PBEsol run on rhombohedral AgCrSeTe (#160) finished: lattice parameter a = 4.307 Å, c = 19.58 Å, crystallographic density D_x = 5.805 g/cm³, mean nearest-neighbor separation = 2.450 Å, minimum first-shell distance around Ag = 2.547 Å, longest Ag bond length in the first coordination shell = 2.793 Å
PBE run on Ba2ScTaO6 (P4/mmm), -1.2% biaxial strain in the (001) plane finished: lattice parameter a = 4.081 Å, c = 8.461 Å, crystallographic density D_x = 7.029 g/cm³, mean nearest-neighbor separation = 2.174 Å, minimum first-shell distance around Sc = 2.041 Å, longest Sc bond length in the first coordination shell = 2.258 Å
PBEsol run on trigonal ordered MnS0.5Se0.5 (#156) finished: lattice parameter a = 4.030 Å, c = 13.06 Å, crystallographic density D_x = 3.995 g/cm³, mean nearest-neighbor separation = 2.440 Å
PBEsol run on monoclinic ordered ZnS0.5Se0.5 (#8), biaxially strained by -0.5% in the (100) plane finished: lattice parameter a = 12.92 Å, b-axis length = 3.865 Å, c = 6.696 Å, crystallographic density D_x = 4.877 g/cm³, mean nearest-neighbor separation = 2.344 Å, minimum first-shell distance around Zn = 2.310 Å
PBE run on Ti2HfCN2 (P3m1) finished: lattice parameter a = 3.113 Å, c = 7.558 Å, crystallographic density D_x = 8.229 g/cm³, mean nearest-neighbor separation = 2.172 Å
PBE+D3(BJ) run on orthorhombic SiCO4 (#65), 4 GPa finished: lattice parameter a = 5.940 Å, b-axis length = 6.148 Å, c = 2.422 Å, crystallographic density D_x = 3.908 g/cm³, mean nearest-neighbor separation = 1.627 Å, minimum first-shell distance around O = 1.583 Å
PBEsol run on NaAgH2O2 (P21212), +1% uniaxial strain along [100] finished: lattice parameter a = 6.459 Å, b-axis length = 6.745 Å, c = 2.943 Å, crystallographic density D_x = 4.271 g/cm³, mean nearest-neighbor separation = 1.391 Å, minimum first-shell distance around Na = 2.303 Å
r²SCAN run on trigonal SnGeSi (#156) finished: lattice parameter a = 4.173 Å, c = 10.24 Å, crystallographic density D_x = 4.717 g/cm³, mean nearest-neighbor separation = 2.516 Å, minimum first-shell distance around Ge = 2.409 Å, longest Ge bond length in the first coordination shell = 2.638 Å